r²SCAN gives ScNi2Si2 (#139) (remark: not checked against measurements) a fraction of the Fermi surface area on open sheets of 71 % and a fraction of the total Fermi surface area in closed hole pockets of 29 %. DD-PBE0 on HSE06 geometries gives the C_Al–v_O complex in alpha-Al2O3 (charge 0, spin 1/2, about C1 symmetry, nucleus: Al with 5 O at 1.85 to 2.00 Å and 1 C at 2.23 Å, 2.23 Å from the atom with the most spin) (remark: this charge is never the stable one; the sign means little, as η is near 1) a quadrupole coupling constant CQ(²⁷Al) of -4.14 MHz. ωB97X-D3(BJ) predicts that gaseous Zn(NHtBu)⁺ (singlet, cation of: (tert-butylamido)zinc) (remark: the ion is at best metastable) has a Hirshfeld charge on Zn of 0.84 e and a Hirshfeld charge on the tert-butylamido ligand of 0.16 e. LAK on r²SCAN geometries gives an O atom (bonded to 1 In and 3 Zn; 3.42 Å from the defect) at an O vacancy (charge +2; the missing O was bonded to 1 Ga and 3 Zn; nearest metals Ga at 2.1 Å, Zn at 2.4 Å, Zn at 2.4 Å, Zn at 2.6 Å and Zn at 2.9 Å) in amorphous In-Ga-Zn-O (In:Ga:Zn = 1:3:6) (remark: such values missed their lab check; a learned potential made the glass; includes a lasting rearrangement of the glass) a ¹⁷O QCC (C_Q) of -0.93 MHz. r²SCAN gives the sigma 13 symmetric [001] tilt grain boundary on the (510) plane of face-centred cubic Al (remark: this method missed its lab check) a γGB of 0.67 J/m² and a Vxs/A of 0.38 Å. rev-vdW-DF2 predicts that the band of the symmetric N-H stretch of weakly hydrogen-bonded NH2 bonded to Si (3 modes per cell) at the reacting site before the step N-H* + HfCp(NMe2)3 → N-Hf(C5H5)(NMe2)2* + HNMe2 on β-Si3N4(0001) with 6.0 NH2 and 6.0 NH per nm² (1.5 nm² cell) (remark: such values missed their lab check in r2SCAN+rVV10) has an intensity-weighted mean harmonic frequency of 3391 cm⁻¹. harmonic transition-state theory on RPBE//rev-vdW-DF2 predicts that the elementary step AlHF* + * → AlF* + H* on Mo(110) has a log10 of the backward rate constant in site⁻¹ s⁻¹ at 300 °C and unit coverages of 10.5. ωB97M-V//ωB97X-D3(BJ) predicts that gaseous AlMe(NHMe) (name: methyl(methylamido)aluminium) has an energy change of the cation on relaxation from the neutral geometry of -0.90 eV and an energy change of the anion on relaxation from the neutral geometry of -0.30 eV. ωB97X-D3(BJ) gives the pre-reaction complex of the gas-phase ligand exchange Pt(CH2CHCH2)2 + Al(CH3)3 → Pt(CH2CHCH2)(CH3) + Al(CH2CHCH2)(CH3)2 (2S+1 = 1) a r_Al–C (bond formed during the reaction) of 3.29 Å and an Al–C Mayer BO (bond made in the reaction) of 0.03. RPBE gives Ta at the Cu(111)/β-Si3N4(0001) coincidence interface (one solute atom per 0.50 nm², with Si3N4 strained -0.3% and -0.3% to fit a 9:1 surface-cell match at 0° rotation) (remark: not checked against measurements; an idealized interface, with no sites tried inside the Si3N4) a ΔE_seg for the most stable segregation site, bulk Cu substitutional reference (negative = attractive) of -0.79 eV. ωB97X-D3(BJ) gives gaseous GeClBr⁺ (doublet, cation of: bromochlorogermylene) a zero-point energy correction of 0.058 eV. B2GP-PLYP-D3(BJ)//ωB97X-D3(BJ) gives the gas-phase ion-pair formation e⁻ + W(CO)3(N2) → W(CO)2(N2)⁻ + CO⁺ + e⁻ (remark: not checked against measurements) a 0 K thermochemical threshold energy of 14.78 eV. r²SCAN predicts that an O atom (bonded to 2 In and 2 Zn; 3.13 Å from the defect) at an O vacancy holding one H (charge +1; as H on metal; the missing O was bonded to 2 In and 2 Zn; nearest metals Zn at 1.9 Å, In at 2.0 Å, In at 2.4 Å, Zn at 2.5 Å and Zn at 3.8 Å) in InGaZnO4 in the amorphous state (remark: not checked against measurements; a learned potential made the glass; without the cell's charged background, about 0.2 eV higher per unit of positive charge; with the core hole its sign may differ) has an O 1s BE shift (initial state only) vs. mean O BE of the defect-free film of -0.19 eV and an initial-state O 1s core-level binding energy shift relative to the same atom in the defect-free structure of 0.19 eV. DD-PBE0 on HSE06 geometries gives Sn on Zr's site in monoclinic ZrO2 (P21/c) (charge +1, spin 1/2, about C1 symmetry, nucleus: Zr with 7 O at 2.05 to 2.27 Å, 2.27 Å from the atom with the most spin) (remark: the isotropic part lacks core polarization) an anisotropic component (A∥ − A_iso)/2 of the ⁹¹Zr hyperfine tensor of 0.52 MHz. PBEsol (partly with r²SCAN force constants) + T-matrix and Boltzmann transport predicts that an Y_Zn center in wurtzite ZnO (#186) (+1 charge state, excluding phonon scattering by free carriers, isotropic average) (remark: the same calculation in r2SCAN missed its lab check on dopants that give free carriers; the defect's scattering is probably a little low) has a defect concentration at which κ_latt(300 K) is 10% below its defect-free value of 1.3e+19 per cm³ and a defect concentration at which κ_latt(300 K) is 50% below its defect-free value of 2.9e+20 per cm³. r²SCAN + Landauer transport gives the (112) twin–matrix interface in NiSi (structure type MnP) (remark: this method missed its lab check on pure metals' clean boundaries) an area-normalized resistance of 2.05 fΩ m², an average reflection probability R of 54.6 % and a ballistic Landauer conductance per unit area of 0.2665 ×10¹⁵ S/m².